DFT results

Crystal	Space group	Theory	Mean plasma frequency [eV]
Y4GaN3 (yttrium gallium nitride)	P63/mmc	r²SCAN, from the Fermi surface	3.47
intermetallic BaAu2Sn2	P4/nmm	r²SCAN+rVV10, from the Fermi surface	4.99
intermetallic Pt2In3	P-3m1	r²SCAN, from the Fermi surface	5.38
Sc2AsTe	R-3m	r²SCAN, from the Fermi surface	3.72
Sb3Te2	R-3m	r²SCAN+rVV10, from the Fermi surface	5.02
InZr2Se4 (indium zirconium selenide)	P2/m	r²SCAN+rVV10, from the Fermi surface	2.78
Ti3C2N	Immm	r²SCAN, from the Fermi surface	5.22
Y5InSe4 (yttrium indium selenide)	I4/m	r²SCAN+rVV10, from the Fermi surface	3.63
Nb3Al2	P4/mbm	r²SCAN+rVV10, from the Fermi surface	3.59
intermetallic Li2CoIn8	P4/mmm	r²SCAN, from the Fermi surface	4.66
1T-SiTe2	-	r²SCAN, from the Fermi surface	3.60
ZnZr4N3 (zinc zirconium nitride)	P63/mmc	r²SCAN, from the Fermi surface	3.19
intermetallic Ba2MgSn6	P-3m1	r²SCAN, from the Fermi surface	4.45
intermetallic Ba2Rh2Sn	Immm	r²SCAN+rVV10, from the Fermi surface	3.42
intermetallic AgZn3	P63/mmc	r²SCAN, from the Fermi surface	8.85
K3Sr3Zn	Imm2	r²SCAN, from the Fermi surface	2.53
BiScSe2 (bismuth scandium selenide)	R-3m	r²SCAN+rVV10, from the Fermi surface	4.09
intermetallic Li6MgAl2	Pnnm	r²SCAN, from the Fermi surface	4.90
CaAgSn	P-6m2	PBEsol, from the Fermi surface	3.10
ordered Zr0.75Ti0.25N	R-3m	r²SCAN, from the Fermi surface	6.79
Ni3Pd4	C2/m	r²SCAN, from the Fermi surface	5.17
Na2In3Ge (sodium indium germanide)	P3m1	r²SCAN, from the Fermi surface	3.49
NdW6Te8 (neodymium tungsten telluride)	R-3	r²SCAN+rVV10, from the Fermi surface	1.36
intermetallic Ni3Cu4Zn	C2/m	r²SCAN, from the Fermi surface	5.25
MnP-type ZrTe	-	r²SCAN+rVV10, from the Fermi surface	1.99
ordered Sr0.5Ca0.5Al2	F-43m	r²SCAN, from the Fermi surface	5.62
Sr2IrGa	R3m	r²SCAN, from the Fermi surface	3.34
MgAu2	Cmcm	r²SCAN+rVV10, from the Fermi surface	6.97
BaPd2As2	P4/mmm	r²SCAN+rVV10, from the Fermi surface	4.21
intermetallic Y2MgCu2	P4/mbm	r²SCAN, from the Fermi surface	4.02
NdMo6Se8 (neodymium molybdenum selenide)	R-3	r²SCAN+rVV10, from the Fermi surface	1.26
Ti3ON3	I-43m	r²SCAN, from the Fermi surface	2.07